trigonal BS(0001) surface (P$\bar{3}$c1) | r2SCAN+rVV10 | E$_{surf}$: 0.13 J/m2